Q: What does SCAN+rVV10 give for Ge<sub>2</sub>Sn<sub>3</sub>Si<sub>2</sub>C (space group Amm2)?
A: The energy of formation is 0.53 eV per atom.

Q: What does PET-OMAD-S (machine-learned potential) give for Cd<sub>2</sub>MgSeTe<sub>2</sub> (space group C2)?
A: The volume is 27.1 Å³ per atom.

Task: estimate the SevenNet-0 (machine-learned potential) result for Zr<sub>2</sub>Zn<sub>3</sub>Ge (space group Pmm2).
Answer: volume 17.5 Å³ per atom

Task: estimate the PET-MAD-S 1.6 (machine-learned potential) result for BaCa<sub>2</sub>PSb (space group P4mm).
Answer: lowest optical phonon at the zone centre (negative if imaginary) 54.22 cm⁻¹

Q: What does r2SCAN meta-GGA give for orthorhombic zirconium(IV) molybdate (uniaxial strain ∥ [001]: -1%)?
A: The static permittivity is 11.7.

Q: What does DFT (PBEsol) give for Fr2CsK3Cl6 (space group C2/m)?
A: The elastic Debye temperature is 149.4 K.

Task: estimate the r2SCAN meta-GGA result for KInC<sub>2</sub>O<sub>6</sub> (space group R-3) (+1.6% (0001) biaxial strain).
Answer: static permittivity 7.0

Q: What does DFT (PBEsol) give for Ba2AuInO4 (space group P4/mmm)?
A: The median energy of the optical transitions is 6.496 eV.